## Y5C (R-3m, rhombohedral)
PBEsol results
volume per atom: 26.7 Å^3/atom